We ran r²SCAN, with independent particles on SnTaS2 in P63/mmc and found that its film's extinction coefficient k at 248 nm is 1.59 and its film's refractive index n at 248 nm is 2.72.
We ran r²SCAN, with independent particles on tetragonal Ta$_{5}$Al$_{3}$ in P$\bar{4}$m2 and found that its film's extinction coefficient k at 248 nm is 2.53 and its film's refractive index n at 248 nm is 2.04.
When orthorhombic LaWB$_{4}$ in Pbam is calculated with r²SCAN with the gap of HSE06, with independent particles, the film's extinction coefficient k at 248 nm is 2.23 and the film's refractive index n at 248 nm is 2.74.
We ran r²SCAN with the gap of HSE06, with independent particles on orthorhombic Sn$_{2}$OIF in Ccc2 and found that its film's extinction coefficient k at 248 nm is 1.77 and its film's refractive index n at 248 nm is 2.77.
We ran r²SCAN with the gap of HSE06, with independent particles on Ag2ZnSiSe4 in I-4 and found that its film's extinction coefficient k at 248 nm is 1.38 and its film's refractive index n at 248 nm is 2.85.
When monoclinic Bi$_{3}$SbSe$_{3}$ in P2$_{1}$/m is calculated with r²SCAN+rVV10 with the gap of HSE06, with independent particles, the film's extinction coefficient k at 248 nm is 2.55 and the film's refractive index n at 248 nm is 1.08.
We ran r²SCAN with the gap of HSE06, with independent particles on orthorhombic ScWB$_{4}$ in Pbam and found that its film's extinction coefficient k at 248 nm is 2.07 and its film's refractive index n at 248 nm is 2.36.
When tetragonal Ag$_{2}$CdGeSe$_{4}$ in I$\bar{4}$ is calculated with r²SCAN with the gap of HSE06, with independent particles, the film's extinction coefficient k at 248 nm is 1.25 and the film's refractive index n at 248 nm is 2.64.
We ran r²SCAN+D4, with independent particles on TaW2B3 in Cmcm and found that its film's extinction coefficient k at 248 nm is 2.36 and its film's refractive index n at 248 nm is 2.80.
We ran r²SCAN, with independent particles on rhombohedral Tc$_{3}$H in R$\bar{3}$c and found that its film's extinction coefficient k at 248 nm is 3.90 and its film's refractive index n at 248 nm is 1.48.
We ran r²SCAN+rVV10, with independent particles on IrCdBi in F-43m and found that its film's extinction coefficient k at 248 nm is 1.53 and its film's refractive index n at 248 nm is 2.09.
We ran r²SCAN+U with the gap of HSE06, with independent particles on orthorhombic molybdenum(VI) oxide and found that its film's extinction coefficient k at 248 nm is 0.90 and its film's refractive index n at 248 nm is 3.31.
When tetragonal Li$_{2}$MgGeTe$_{4}$ in I$\bar{4}$ is calculated with r²SCAN+rVV10 with the gap of HSE06, with independent particles, the film's extinction coefficient k at 248 nm is 1.56 and the film's refractive index n at 248 nm is 3.13.
We ran r²SCAN, with independent particles on tetragonal TiTa$_{3}$W$_{9}$Ru$_{2}$ in I4mm and found that its film's extinction coefficient k at 248 nm is 2.99 and its film's refractive index n at 248 nm is 3.09.
When sillenite bismuth silicon oxide is calculated with r²SCAN with the gap of HSE06, with independent particles, the film's extinction coefficient k at 248 nm is 0.71 and the film's refractive index n at 248 nm is 3.07.
We ran r²SCAN with the gap of HSE06, with independent particles on TlBiO2 in P2/c and found that its film's extinction coefficient k at 248 nm is 1.55 and its film's refractive index n at 248 nm is 2.61.